Q: What does PBEsol give for NaZnAs (space group #194)?
A: The harmonic mean of the directional hole effective masses is 0.085 mₑ.

Task: estimate the PBEsol result for Mg3Y2O6 (space group R3m) (remark: doubtful).
Answer: harmonic mean of the directional hole effective masses 2.146 mₑ

Q: What does LDA give for SrPtH$_4$ (space group #71)?
A: The harmonic mean of the directional hole effective masses is 0.397 mₑ, the polycrystalline shear modulus in the Voigt-Reuss-Hill approximation is 23.03 GPa, the Hill-averaged Young's modulus is 59.95 GPa, the Voigt-Reuss-Hill Poisson ratio ν$_{VRH}$ is 0.302 and the v$_L$ (polycrystal) is 3.408 km s⁻¹.

Q: What does r²SCAN give for Rb$_2$NaNF$_6$ (space group #225) (remark: doubtful)?
A: The harmonic mean of the directional hole effective masses is 6.781 mₑ.

Q: What does PBEsol+D3(BJ) give for CaNa$_2$Se$_2$ (space group #164)?
A: The harmonic mean of the directional hole effective masses is 1.064 mₑ.

Q: What does PBEsol give for rhombohedral LaAlO$_3$ (+2.4% shear strain between [1-100] and [11-20]) (remark: doubtful)?
A: The harmonic mean of the directional hole effective masses is 1.467 mₑ.

Task: estimate the optB88-vdW result for C$_{12}$H$_{12}$S$_4$ (space group #14) (at 6 GPa).
Answer: harmonic mean of the directional hole effective masses 0.606 mₑ

Q: What does r²SCAN give for Lu$_3$O$_4$At (space group #123)?
A: The harmonic mean of the directional hole effective masses is 1.173 mₑ and the median energy of optical excitations is 7.430 eV.

Q: What does r²SCAN give for MgCu$_2$SiS$_4$ (space group #31) (+0.75% biaxial strain in the (100) plane)?
A: The harmonic mean of the directional hole effective masses is 0.941 mₑ, the ΔE vs. the undeformed cell is 0.687 meV per atom and the ⟨σ$_∥$⟩ (tension positive) is 0.910 GPa.

Q: What does r²SCAN give for Cs2BaF4 (space group I4/mmm) (remark: doubtful)?
A: The harmonic mean of the directional hole effective masses is 4.643 mₑ.

Task: estimate the r2SCAN+D3(BJ) result for AuFeIBr$_3$ (space group #1) (remark: doubtful).
Answer: harmonic mean of the directional hole effective masses 0.933 mₑ

Task: estimate the PBEsol result for Hf$_4$Pt$_4$TlInSb$_2$ (space group #82).
Answer: harmonic mean of the directional hole effective masses 0.411 mₑ